Calculated properties

Mg2CdI6 [C2/m]
functional: MACE-MPA-0+D3(BJ) (machine-learned potential)
bulk modulus B: 16 GPa

Ba2NbO4 [I4/mmm]
functional: SevenNet-0 (machine-learned potential)
bulk modulus B: 83 GPa

Ca2ScFe3O8 [Cm]
functional: MACE-MPA-0 (machine-learned potential)
bulk modulus B: 148 GPa

Sr2BiI [R-3m]
functional: rev-vdW-DF2
bulk modulus B: 22 GPa